Task: estimate the DFT-PBEsol result for the band of the bend of OH bonded to Hf and Si (mixed with the Si-O stretch of OH bonded to Si; one mode per cell) at the reacting site before the step O-Hf(OMe)3* + H2S → O-Hf(OMe)2(SH)* + MeOH (earlier: Hf(OMe)4 monomer binds at O-H and loses OMe as MeOH) on α-cristobalite SiO2(101) with 4.9 single silanols per nm² (1.6 nm² cell) (remark: such values missed their lab check in r2SCAN+rVV10).
Answer: harm. freq. 923 cm^-1

Q: What does r²SCAN+rVV10 give for the band of the symmetric Ru-C stretch of CH2 bonded to C and three Ru (mixed with the skeletal bend at Ru bonded to C and 9 Ru; one mode per cell) at the reacting site before the step Et* → CH2=CH2* + H* (earlier: Et is adsorbed alone) on bare Ru(0001) (1.0 nm² cell) (remark: such values missed their lab check in r2SCAN+rVV10)?
A: The harm. freq. is 359 cm^-1 and the ω_harm (D in place of H) is 338 cm^-1.

Task: estimate the rev-vdW-DF2 result for the band of the torsion of OH bonded to Mo (mixed with the bend of OH bonded to Mo; one mode per cell) at the reacting site after the step O-MoO2Cl* + H2O → O-MoO2(OH)* + HCl (earlier: MoO2Cl2 binds at O-H and loses Cl as HCl) on amorphous InGaZnO4 surface carrying 6.9 × 10¹⁴ OH/cm² (1.2 nm² supercell) (remark: such values missed their lab check in r2SCAN+rVV10; one small patch, and a learned potential made the glass; the product may have lower forms).
Answer: harm. freq. 1225 cm^-1

Task: estimate the DFT-r2SCAN result for a defect pair of N on the O site and Sn on the Zn site (N_{O}–Sn_{Zn}) in zincite (zinc oxide) (charge +1, Cs symmetry, local vibrational mode: the only one found about its light atoms, mainly a stretch of Sn-N) (remark: its lab check passed, but had no case like this).
Answer: harm. freq. 719 cm^-1 and harmonic LVM frequency (defect nitrogen as ¹⁵N instead of ¹⁴N) 697 cm^-1